Computed values

When interstitial O near the interface of amorphous SiO2 on amorphous InGaZnO4 (4.7 Å into the amorphous InGaZnO4 from interface 1, bonded to 1 In + 1 O + 1 Zn at charge +2, bonded to 1 Ga + 1 In + 1 Zn at charge -2) is calculated with TASK (remark: one site in one model; the glass itself may hold the carrier; not converged with the cell's size; the same calculation in HSE06 missed its lab check), the (0/-2) charge transition level above the VBM of amorphous InGaZnO₄ is 0.95 eV. We ran HISS on Mg on Al's site near the interface of amorphous Al2O3 on amorphous InGaZnO4 (0.5 Å into the amorphous Al2O3 from interface 2, at a site bonded to 4 O) (remark: one site in one model; involves a charge at which the stack's own anions bond to each other; the same calculation in HSE06 missed its lab check) and found that its (+1/-1) charge transition level above the VBM of amorphous InGaZnO₄ is 1.67 eV. When Ga on Hf's site near the interface of amorphous HfO2 on amorphous InGaZnO4 (5.9 Å into the amorphous HfO2 from interface 2, at a site bonded to 7 O) is calculated with DFT-HSE06 (remark: one site in one model; a metastable level; involves a charge at which the stack's own anions bond to each other; this method missed its lab check), the (+1/0) charge transition level above the VBM of amorphous InGaZnO₄ is 2.05 eV, the E_CBM(a-InGaZnO₄) − ε(+1/0) is 0.57 eV, the (+1/0) charge transition level above the VBM of amorphous HfO₂ is 1.68 eV and the E_CBM(a-HfO₂) − ε(+1/0) is 3.88 eV.